First-principles data

crystal & symmetry & method & result \\
\hline
NaCl-type protactinium monocarbide & - & r²SCAN & elastic stiffness constant C$_{11}$ 310 GPa; elastic stiffness constant C$_{12}$ 115 GPa; elastic stiffness constant C$_{44}$ 77.1 GPa \\
Ca3Mg3Zn8 & Immm & r²SCAN & elastic stiffness constant C$_{44}$ 29.6 GPa; elastic stiffness constant C$_{55}$ 22.6 GPa; elastic stiffness constant C$_{66}$ 38.7 GPa \\
GaAl2CrS6 & C2/c & r²SCAN & elastic stiffness constant C$_{11}$ 136 GPa; elastic stiffness constant C$_{12}$ 45.9 GPa; elastic stiffness constant C$_{13}$ 53.3 GPa; elastic stiffness constant C$_{22}$ 147 GPa; elastic stiffness constant C$_{23}$ 62.2 GPa; elastic stiffness constant C$_{33}$ 154 GPa \\
cubic HfRhCu$_4$ & #216 & r²SCAN & elastic stiffness constant C$_{11}$ 292 GPa; elastic stiffness constant C$_{12}$ 134 GPa; elastic stiffness constant C$_{44}$ 61.9 GPa \\
La4PNS2 & P2/m & r²SCAN & elastic stiffness constant C$_{44}$ 63.0 GPa; elastic stiffness constant C$_{55}$ 63.4 GPa; elastic stiffness constant C$_{66}$ 50.4 GPa; elastic stiffness constant C$_{15}$ -19.8 GPa; elastic stiffness constant C$_{25}$ 19.7 GPa; elastic stiffness constant C$_{35}$ 0.5 GPa \\
Y3MgFe & C2/m & r²SCAN & elastic stiffness constant C$_{46}$ -5.0 GPa \\
C12H24MnN10O10 & P-1 & r2SCAN+rVV10 & elastic stiffness constant C$_{11}$ 24.2 GPa; elastic stiffness constant C$_{12}$ 17.8 GPa; elastic stiffness constant C$_{13}$ 13.0 GPa; elastic stiffness constant C$_{22}$ 29.7 GPa; elastic stiffness constant C$_{23}$ 19.6 GPa; elastic stiffness constant C$_{33}$ 67.7 GPa \\
BaZn2P2 & Pnma & r²SCAN & elastic stiffness constant C$_{11}$ 103 GPa; elastic stiffness constant C$_{12}$ 38.5 GPa; elastic stiffness constant C$_{13}$ 43.2 GPa; elastic stiffness constant C$_{22}$ 133 GPa; elastic stiffness constant C$_{23}$ 39.0 GPa; elastic stiffness constant C$_{33}$ 134 GPa \\
Sr3AgGa2 & Cmmm & r²SCAN & elastic stiffness constant C$_{11}$ 62.0 GPa; elastic stiffness constant C$_{12}$ 11.5 GPa; elastic stiffness constant C$_{13}$ 24.4 GPa; elastic stiffness constant C$_{22}$ 61.9 GPa; elastic stiffness constant C$_{23}$ 22.5 GPa; elastic stiffness constant C$_{33}$ 52.7 GPa \\
monoclinic CuCdGaS$_3$ & #8 & r²SCAN & elastic stiffness constant C$_{11}$ 125 GPa; elastic stiffness constant C$_{12}$ 43.3 GPa; elastic stiffness constant C$_{13}$ 57.1 GPa; elastic stiffness constant C$_{22}$ 117 GPa; elastic stiffness constant C$_{23}$ 56.4 GPa; elastic stiffness constant C$_{33}$ 114 GPa \\
monoclinic ZnBeS$_2$ & #8 & r²SCAN & elastic stiffness constant C$_{44}$ 45.7 GPa; elastic stiffness constant C$_{55}$ 54.9 GPa; elastic stiffness constant C$_{66}$ 41.3 GPa; elastic stiffness constant C$_{15}$ 15.6 GPa; elastic stiffness constant C$_{25}$ -5.8 GPa; elastic stiffness constant C$_{35}$ -4.0 GPa \\
monoclinic PdPtSe$_4$ & #10 & r2SCAN+rVV10 & elastic stiffness constant C$_{11}$ 42.3 GPa; elastic stiffness constant C$_{12}$ 37.5 GPa; elastic stiffness constant C$_{13}$ 36.4 GPa; elastic stiffness constant C$_{22}$ 171 GPa; elastic stiffness constant C$_{23}$ 57.6 GPa; elastic stiffness constant C$_{33}$ 166 GPa \\